Simulation summary

Compound	Case	Method	Remark	Result
amorphous SiO2 with 4.1 Si-CH3 per nm²	Br atom (bonded to Hf; one of 4 alike) of intact adsorbed HfBr4, coverage 0.69 per nm²	r2SCAN+rVV10	one small patch, and a learned potential made the glass	bromine–hafnium bond length 2.55 Å; perpendicular height above the outermost heavy atom of the adsorbate-free substrate 0.1 Å
TiN(100) (clean surface)	Br atom (bonded to Hf, and to Ti of the surface; one of 4 alike) of intact adsorbed HfBr4, θ = 0.86 nm⁻²	r2SCAN+rVV10	-	bromine–hafnium bond length 2.60 Å; Br–Ti bond length to the surface 2.76 Å; perpendicular height above the outermost heavy atom of the adsorbate-free substrate 2.7 Å
2×1-reconstructed Si(100) slab with both atoms of every dimer singly Cl-terminated	Br atom (in Br3Hf; bonded to Hf; one of 3 alike) of reacted HfBr4 (split into Br3ClHf (with Cl from the slab, with no bond to the surface) and Br (on Si)), θ = 0.85 nm⁻²	r2SCAN+rVV10	other products may be lower	bromine–hafnium bond length 2.45 Å; perpendicular height above the outermost heavy atom of the adsorbate-free substrate 6.1 Å
monoclinic HfO2(-111) hydroxylated to 2.3 bridged and 2.3 terminal OH groups/nm²	Br atom (bonded to Hf) of intact adsorbed HfBr4, θ = 0.76 nm⁻²	r2SCAN+rVV10	at best metastable, as a reacted form is lower; a bond of the surface opens	bromine–hafnium bond length 2.53 Å; perpendicular height above the outermost heavy atom of the adsorbate-free substrate 2.9 Å